First-principles data

crystal & symmetry & case & method & remark & result \\
\hline
GaIrY$_2$ & P4/mmm & neutral nitrogen interstitial defect, 32-atom cell & DFT (r2SCAN) & - & density of states within about 0.4 eV of the Fermi level 0.453 states/eV per atom \\
Zn$_2$HgS$_3$ & Cm & antimony incorporated on the sulfur sublattice (next to 2 Hg and 2 Zn), 1 in 15 & hybrid DFT (HSE06) & doubtful & computed widest gap near the Fermi level 0.694 eV \\
ZnCaO$_2$ & Pnma & neutral vacant oxygen site (6-fold site), 32-atom cell & DFT (r2SCAN) & - & largest shift of a host atom 0.629 Å \\
Co$_6$IrTa & P4/mmm & neutral tantalum on the iridium site, 32-atom cell, from the pure elements & PET-OMat-S (machine-learned potential) & - & formation energy -1.3 eV \\
AlB5N6 & C2 & (100) surface, 11.9 Å film & TASK & - & ionization energy 7.0 eV \\
GaInAs$_2$ & I$\bar{4}$2m & neutral vacant arsenic site (next to 1 Ga and 3 In), 32-atom cell, from the pure elements & DFT (r2SCAN) & - & formation energy 2.7 eV \\
InNb$_3$ & Pm$\bar{3}$n & gallium incorporated on the indium sublattice, 1 in 8 & DFT (PBEsol) & - & density of states within about 0.4 eV of the Fermi level 1.285 states/eV per atom \\
PdIr$_2$Y$_3$ & Cmmm & - & LAK & doubtful: it includes the strain energy of another functional's geometry & formation energy -0.9 eV/atom \\
LaIr3Pt2 & P6/mmm & K substituting for La, 1 in 6 & DFT (PBEsol) & - & density of states within about 0.4 eV of the Fermi level 0.879 states/eV per atom \\
Sn$_8$Ge$_2$S$_9$Se & P1 & neutral tin on the sulfur site (site 5 of 9), 40-atom cell, from the pure elements & DFT (LDA) & doubtful: it includes the strain energy of another functional's geometry & formation energy 2.1 eV \\
Ti3Nb3Ge2Si & P-62m & (10-10) surface, 11.8 Å film & PET-OMAD-S (machine-learned potential) & - & surface energy 2.3 J/m2 \\
Al$_2$InNAs$_2$ & P3m1 & (11$\bar{2}$0) slab, 9.6 Å film & DFT (r2SCAN) & - & electron affinity 4.5 eV \\
Na$_3$Fr$_2$Br$_5$ & C2/m & (010) slab, 4.7 Å film & DFT (PBEsol) & - & surface energy 0.1 J/m2 \\
Cs2IrPdO6 & P-3m1 & neutral Cs vacancy, 30-atom cell & hybrid DFT (HSE06) & not the ground state & computed widest gap near the Fermi level 1.453 eV; net spin moment of the cell 8 μB; largest spin moment on one atom 1.239 μB \\
Al$_3$Ga$_5$P$_6$As$_2$ & Cm & silicon incorporated on the phosphorus sublattice (site 4 of 6), 1 in 12 & DFT (PBEsol) & - & computed widest gap near the Fermi level 1.093 eV; computed gap between filled and empty levels 0.000 eV \\
IrTa & I4$_1$/amd & (110) slab, 9.6 Å film & DFT (PBEsol) & - & work function 3.9 eV \\